Simulation summary

With r2SCAN ΔSCF on HSE06 geometries, we obtain for a Si atom (bonded to 1 F at 1.59 Å and 3 C at 1.81 to 1.89 Å; bonded to the added F; 0.8 Å into the 4H-SiC from the interface) at a Si dangling bond (backed by three C) with added F (charge 0; 0.2 Å into the 4H-SiC from the interface) in a stack of SiO2 film on (11-20)-oriented 4H-SiC (remark: atoms' shifts narrowly missed their lab check; one small model of the interface; the frozen core made Si's shifts 12% too large in test molecules) a Si 2p core-level shift (CLS) referenced to the same atom in the defect-free cell of 0.85 eV. Calculations on the C vacancy in 4H-silicon carbide (space group P6_3mc) (4H polytype, charge -2, on the C site with 4 Si at 1.89 Å, atom: Si with 3 C at 1.90 to 1.97 Å and 1 Si at 2.46 Å, 1.9 Å from the defect) with PBEsol ΔSCF on r2SCAN geometries (remark: such values missed their lab check; the frozen core may make Si's shifts 10 to 20% too large) yield a ΔEB(Si 2p) relative to the same site in the perfect lattice of -1.59 eV and a ΔEB(Si 2p) relative to the perfect-crystal Si site average of -1.57 eV. With PBEsol ΔSCF on HSE06 geometries, we obtain for a Si atom (bonded to 3 O at 1.62 to 1.64 Å and 1 Si at 2.38 Å; 1.4 Å from the defect's centre; 3.7 Å into the amorphous SiO2 from the interface) at an O vacancy (charge 0; 5.1 Å into the amorphous SiO2 from the interface) in a stack of SiO2 on Si(111) (remark: atoms' shifts narrowly missed their lab check; one small model of the interface; the frozen core made Si's shifts 12% too large in test molecules; includes this model's interface dipole) a Si 2p XPS chemical shift from the mean binding energy inside the defect-free silicon of 2.86 eV, an initial-state component of the Si 2p binding-energy shift, referenced to the average peak position inside the pristine silicon of 1.08 eV and a final-state contribution to the Si 2p core-level shift relative to the mean line inside defect-free Si of 1.78 eV. With HSE06 ΔSCF, we obtain for a Si atom (bonded to 4 N at 1.70 to 1.87 Å; 3.1 Å from the defect's centre; 2.2 Å into the amorphous Si3N4 from the interface at the metal face (0001) of Al0.25Ga0.75N) at an N dangling bond (backed by two Si) (charge +1; 3.5 Å into the amorphous Si3N4 from the interface at the metal face (0001) of Al0.25Ga0.75N) in a stack of Al0.25Ga0.75N with Si3N4 films on its polar faces (remark: atoms' shifts narrowly missed their lab check; one small model of the interface; the frozen core made Si's shifts 12% too large in test molecules) a Si 2p core-level shift (CLS) referenced to the same atom in the defect-free cell of 0.42 eV.